Computed values

| formula | system | functional | Bader net atomic charge on the reacting C atom, transition state [e] | Bader net atomic charge on the reacting H atom, transition state [e] | Bader net atomic charge on the reacting Si atom, transition state [e] |
|---|---|---|---|---|---|
| H-covered 2×1 reconstruction of diamond(001) | reaction SiH3(g) + H* → SiH4(g) (abstraction by a radical) at a surface C atom, 1.01 nm² cell | r2SCAN+rVV10 | -0.09 | -0.51 | 2.58 |